DFT results

Pt3TeSSe4 (Cm)
functional: BEEF-vdW
remark: doubtful: it relaxed to a cell whose proportions differ from the given one's by over 8%
ΔH_mix relative to Pt3S2Se4 (Cm) and Pt3Te2Se4 (Cm): 3.363 meV per atom

HfPtNiAl (F-43m)
functional: RPA@r2SCAN
enthalpy of formation: -0.83 eV per atom

BTaO4 (F-43m)
functional: MACE-MPA-0 (machine-learned potential)
compression modulus: 114 GPa

MgZn3Se3Te (Amm2), biaxially strained by -3% in the (001) plane
functional: DFT (PBEsol)
strain energy per atom: 9.527 meV per atom
average in-plane stress (tensile positive): -2.116 GPa

LaScSe3 (Pnma)
functional: PET-OMat-S+D3(BJ) (machine-learned potential)
minimum optical phonon frequency ω_min at the Γ point (imaginary modes negative): 40.65 1/cm

SrMgAgSn2 (I-4m2)
functional: DFT (r2SCAN)
unit cell dimension a: 4.643 Å
cell length c: 12.31 Å
ρ: 5.723 g/cm3
mean NN distance: 2.988 Å
shortest Sr–neighbor distance in the first coordination shell: 3.575 Å
largest Sr–ligand distance in the first coordination shell: 3.854 Å

YIrPO (P4/nmm)
functional: SevenNet-l3i5 (machine-learned potential)
remark: without LO-TO splitting
top zone-centre optical mode: 527 1/cm

double perovskite MgLa2GeO6, at a pressure of 5 GPa
functional: DFT (PBEsol)
minimum optical phonon frequency ω_min at the Γ point (imaginary modes negative): 27.59 1/cm

Li2GeF6 (P-31m)
functional: DFT (PBEsol)
remark: without LO-TO splitting
top zone-centre optical mode: 591 1/cm

Cu2CdSnSe3Te (Cm), biaxially strained by -0.5% in the (010) plane
functional: PET-OMAD-S+D3(BJ) (machine-learned potential)
volume: 24.3 Å^3/atom

Rb2TlI3 (Immm), biaxially strained by -0.75% in the (001) plane
functional: DFT (r2SCAN)
remark: without LO-TO splitting
top zone-centre optical mode: 92 1/cm

Cs4AuHCl2 (P2/m)
functional: DFT (r2SCAN)
electron effective mass: 0.53 m_e